Simulation summary

We ran HISS on a tungsten-on-hafnium substitution next to a missing hafnium atom in monoclinic HfO₂ (M_tot = 1 μ_B at q = -1, M_tot = 0 μ_B at q = -2) (remark: one charge is never the lowest (negative U); such values missed their lab check) and found that its spectral width of the emission at T = 0 K (e⁻ capture, initial q = -1) is 0.60 eV.

When an O atom (bonded to 2 In and 1 Ga; 3.41 Å from the defect) at an O vacancy holding one H (charge +1; as H on metal; the missing O was bonded to 2 Ga; nearest metals Ga at 1.8 Å, Ga at 2.0 Å, Ga at 2.7 Å, In at 3.3 Å and In at 3.6 Å) in In-Ga-O in the amorphous phase (In:Ga at. ratio 1:2) is calculated with HSE06 on r2SCAN geometries (remark: such values missed their lab check; a learned potential made the glass), the C_Q(¹⁷O) is 5.67 MHz.

When a surface Ir atom (bonded to 9 Ir, and to C and Co of the adsorbate; 0.1 Å above the adsorbate-free surface's top heavy atom; one of 3 alike) beside intact adsorbed dicobalt hexacarbonyl tert-butylacetylene on bare Ir(111) slab (adsorption density 0.63 nm⁻²) is calculated with r2SCAN ΔSCF on r2SCAN+rVV10 geometries (remark: its lab check passed, but had no case like this; partly dissociated, with a bond stretched by over 18%; at best metastable, as a reacted form is lower), the Ir 4f7/2 binding energy (referenced to the Fermi level, calibrated to one measured line) is 60.70 eV, the Ir 4f7/2 binding energy shift relative to the substrate peak is -0.11 eV, the Ir 4f7/2 core-level shift excluding final-state screening, relative to the same line of the substrate is -0.27 eV and the final-state term of ΔEB(Ir 4f7/2) relative to the substrate peak is 0.16 eV.

We ran r²SCAN on an In atom (with a share of the trapped electrons; neighbours O at 2.04, 2.08, 2.18 and 2.24 Å; H at 2.27 Å; nearest metal In at 2.97 Å; 2.27 Å from the defect) at an O vacancy holding one H (charge -1; as H on metal; the missing O was bonded to 1 In, 2 Ga and 1 Zn; nearest metals Ga at 1.8 Å, Ga at 2.2 Å, In at 2.5 Å, Ga at 3.0 Å and Zn at 3.2 Å) in a-InGaZnO (In:Ga:Zn = 3:2:1) (remark: not checked against measurements; a learned potential made the glass; it may ionize in a larger cell; metals trap two of the electrons, and in HSE06 such forms are almost never as stable as charge +1; includes a lasting rearrangement of the glass; without the cell's charged background, about 0.2 eV higher per unit of positive charge; with the core hole its sign may differ) and found that its initial-state chemical shift of the In 1s binding energy from its mean in the defect-free film is 0.32 eV and its initial-state ΔBE(In 1s) vs. the same atom without the defect is 0.35 eV.

When the reaction SiHCl(g) + H* → SiH2Cl* (insertion in a surface bond) at a surface Si atom on H-covered 3C-SiC(001)-2×1 (1.52 nm² cell) is calculated with r2SCAN+rVV10, the ZPE(TS) − ZPE(adsorbed state) is -0.02 eV, the ZPE(TS) − ZPE(separated reactants) is 0.03 eV, the ΔZPE_ads before reaction is 0.06 eV and the difference in zero-point energy between the product and the separated reactants (product minus reactants) is 0.10 eV.

We ran transition-state theory with Eckart tunneling on ωB97M-V//ωB97X-D3(BJ) on the gas-phase ligand exchange Si(OCH3)4 + SiH3N(CH3)2 → Si(N(CH3)2)(OCH3)3 + SiH3OCH3 (remark: not checked against measurements) and found that its log10(k∞/k_coll) at 100 °C is -13.9, its log10(k∞/k_coll) at 200 °C is -12.6, its log10(k∞/k_coll) at 300 °C is -11.8 and its log10(k∞/k_coll) at 400 °C is -11.1.

When a carbon-on-aluminum substitution next to a fluorine-on-oxygen substitution in α-Al₂O₃ (charge +1, spin 1/2, about C1 symmetry, nucleus: F with 3 Al at 1.85 to 2.11 Å, part of the defect, 2.97 Å from the atom with the most spin) is calculated with PBEsol on HSE06 geometries, the N↑ − N↓ in the atom's Voronoi cell is 0.002 electrons.

We ran RPBE + harmonic transition-state theory on rescaled rev-vdW-DF2 geometries and vibrations on inward migration of atomic boron at the (100) surface of copper (1.7 B atoms/nm², from the lowest-energy site within 2.15 Å below the surface to the lowest-energy site at a depth of 2.15–4.3 Å) (remark: not checked against measurements; a host atom moved far off its site; metastable, as a structure with a displaced host atom lies lower; a whole plane shifted sideways, so it may depend on the slab's size) and found that its base-10 logarithm of the rate constant in s⁻¹ at 200 °C is 4.7, its base-10 logarithm of the rate constant in s⁻¹ at 300 °C is 6.1 and its base-10 logarithm of the rate constant in s⁻¹ at 400 °C is 7.1.

When V_O near the SiO₂/Al₀.₂₅Ga₀.₇₅N interface on the polar faces of Al₀.₂₅Ga₀.₇₅N (4.1 Å deep in a-SiO₂ on N-face Al₀.₂₅Ga₀.₇₅N (000-1), interface 2, 2 Si neighbours) is calculated with HSE (remark: one site in one model), the integrated spin density in charge state +1 is 1 μB, the d(Si–Si), shortest across the vacancy in the +1 charge state is 2.68 angstrom and the largest local magnetic moment by Hirshfeld analysis, on Si, charge state +1 is 0.29 μB.

We ran LDA on a parallel bilayer of WGe2N4 sliding from AbBcBbA BcCaCcB to AbBcBbA CaAbAaC stacking (sites lettered from the bottom, anions in capitals) (remark: not checked against measurements) and found that its fixed lattice constant (a = a_monolayer) is 2.982 angstrom, its change in electrostatic potential difference across the slab (vacuum above minus vacuum below) is -248.9 mV, its switchable 2D polarization (half the absolute change in out-of-plane dipole moment per unit area) is 1.102 pC/m, its interlayer slip barrier is 14.29 meV per unit cell, its sliding energy barrier per unit area is 1.855 meV/Å^2 and its peak interlayer shear stress τ_max is 543 MPa.

We ran r²SCAN on a magnesium-on-indium substitution next to a phosphorus-on-indium antisite in zinc-blende InP (space group F-43m, No. 216) (charge +1, Cs symmetry, atom: the defect's P, with 4 P as neighbours) (remark: further local modes may be missing) and found that its Einstein frequency along the stiffest axis (all other atoms fixed) is 333 cm^-1, its Einstein wavenumber along the intermediate principal axis (all other atoms fixed) is 319 cm^-1 and its Einstein-oscillator wavenumber ν̃_E for one atom vibrating along its axis of smallest force constant in an otherwise rigid lattice is 316 cm^-1.

When an I atom (bonded to Ti, and to Si of the surface) of intact adsorbed TiI4 on bare CoSi2(111), ending in a Si-Co-Si trilayer (coverage 0.91 per nm²) is calculated with PBEsol ΔSCF on r2SCAN+rVV10 geometries (remark: not checked against measurements; partly dissociated, with a bond stretched by over 18%; at best metastable, as a reacted form is lower), the core-level I 3d5/2 binding-energy shift (relative to I bonded to Ti in gaseous titanium tetraiodide, after adding the adsorbate-free surface's work function) is -1.51 eV.

We ran RPBE//rev-vdW-DF2 on the reaction SiFI3* → SiFI2* + I* on Si-terminated HfSi(210) (axes b < c < a) (remark: an adsorbate has partly split; it probably has a faster way to split; no saddle, as the path falls straight to the products) and found that its ΔE_max of the proposed path vs. adsorbed reactant is 0.24 eV.

When MoBr4 adsorbed on Si-terminated Mo3Si(110) precovered with 14.8 H per nm² (1.35 nm² cell) is calculated with RPBE//rev-vdW-DF2 (remark: the same calculation in rev-vdW-DF2 missed its lab check on clean surfaces; the layer rearranges into a higher form than its reference, and a lower one may exist; an adsorbed state may be short-lived; it may split as it lands), the adsorption energy difference from the bare surface (positive if weaker) is 0.67 eV.

We ran HSE on a native nitrogen interstitial next to a native nitrogen interstitial in wurtzite AlN (charge -1, spin 1/2, about C1 symmetry, nucleus: Al with 4 N at 1.80 to 1.86 Å, 2.58 Å from the atom with the most spin) (remark: the isotropic part lacks core polarization) and found that its smallest-magnitude principal value of the ²⁷Al hyperfine tensor is 24.1 MHz, its intermediate-magnitude principal component of A(²⁷Al) is 24.8 MHz and its ²⁷Al principal hyperfine constant Aii (largest in magnitude) is 33.0 MHz.

When an aluminum-on-silicon substitution next to a phosphorus-on-silicon substitution in hafnon (HfSiO₄) (charge -1, spin 1/2, about C1 symmetry, nucleus: Hf with 8 O at 2.10 to 2.27 Å, 3.49 Å from the atom with the most spin) is calculated with HSE (remark: this charge is never the stable one; the isotropic part lacks core polarization), the hafnium-177 hyperfine interaction tensor eigenvalue closest to zero is -6.12 MHz, the ¹⁷⁷Hf HFC principal value Aii (second largest in magnitude) is -7.09 MHz and the principal component of A(¹⁷⁷Hf) with the largest absolute value is -7.17 MHz.

When F-43m GaSb containing 5.5×10²⁰ cm⁻³ of P_Sb defects (3.12% of Sb sites) (non-SOC calculation, ordered array of charge-neutral dopants, undoped r2SCAN+rVV10 cell parameters) is calculated with LAK on r2SCAN geometries (remark: not checked against measurements), the relative conduction band velocity at EF assuming one electron per dopant (doped over undoped, with the dopant-array band-folding correction) is 0.97, the spectral weight of the unfolded conduction band at the hypothetical EF for n = N_dopant is 89 %, the fraction of conduction-band weight on phosphorus at the level one electron per dopant would fill to is 3.1 % and the replaced-atom character of the undoped conduction band at the energy corresponding to a filling of one electron per dopant is 1.6 %.

When C on Ge's site next to C on Ge's site in diamond-cubic Ge (space group Fd-3m) (net spin 1 μB at charge -1 and 0 μB at charge -2) is calculated with r²SCAN (remark: the spin is unsure; the pair isn't bound at some charges; one charge would lose its carrier to a band; such energies were too low in their lab check), the vertical photoionisation energy for electron release from charge state -2 is 0.05 eV and the vertical emission energy for radiative hole capture at charge state -2 is 0.39 eV.

When an ordered monolayer of the alkyne C10H18 (R-C≡CH → RCC* + ½ H2, R = octyl) on adsorbate-free Pt(111) surface (molecules packed at 5 per nm², 1 to a cell) is calculated with optB88-vdW on rev-vdW-DF2 geometries (remark: not checked against measurements), the monolayer formation energy per molecule from the uncoated substrate and the vapor (negative values favorable) is -1.95 eV.

When N₂H₄ adsorbed on the hydroxylated (0001) surface of wurtzite ZnO with 5.6 bridging OH per nm² (molecular adsorption, coverage 0.92 nm⁻²) is calculated with r2SCAN+rVV10 (remark: not checked against measurements; the slab has an unscreened polarization field; a bond of the surface opens), the ΔE_ads (negative means binding) is -1.68 eV.

When the bond-breaking step Si₂H₆* → SiH₃SiH₂* + H* on fluorine-precovered molybdenum (110), 7.1 F nm⁻² (surface cell area 1.12 nm²) is calculated with RPBE//rev-vdW-DF2 (remark: the layer rearranges into a higher form than its reference, and a lower one may exist), the transition-state energy relative to the gas-phase reactant is -1.99 eV.

We ran LDA + Kubo-Greenwood on PBEsol geometries on randomly distributed substitutional Mg on Al sites in cubic Al1 Ni1 (space group Pm-3m, No. 221) (mean over directions with stationary atoms, defect-to-lattice-site ratio 6.1:100, or 12% of the aluminum positions) and found that its residual resistivity ρ0 is 3.9 μΩ-cm and its residual resistivity per unit defect concentration is 0.64 μΩ cm per % of sites.

We ran r2SCAN+rVV10 on the band of the skeletal bend at N bonded to two Al and two C (mixed with the symmetric Al-N stretch of N bonded to two Al and two C; one mode per cell) at the reacting site before the step SiMe3* → SiMe2* + Me* (earlier: SiMe3(NMe2) dissociates at its bond to NMe2) on bare aluminum (111) substrate (cell area 1.1 nm²) (remark: such values missed their lab check in r2SCAN+rVV10) and found that its band position (harmonic approximation) is 512 cm^-1 and its ν̃_harm with H replaced by ²H is 459 cm^-1.

When a bilayer of GaSe-type Ga2SSe (S-Ga-Ga-Se from the bottom) on HfS2 in AbC BccB stacking (sites lettered from the bottom, anions in capitals, strained to a common lattice) is calculated with r2SCAN+rVV10 (remark: not checked against measurements), the energy relative to AbC AbbA stacking is 10.13 meV per unit cell, the vertical separation between the closest atomic planes of neighboring layers is 3.171 angstrom, the change in electrostatic potential from the bottom vacuum to the top vacuum is 218.4 mV, the interlayer shear phonon frequency with the layers treated as rigid is 12.6 cm^-1, the layer-breathing phonon frequency with the layers treated as rigid is 28.9 cm^-1 and the Δne transferred from the lower to the upper layer is -0.23 ×10¹² cm⁻².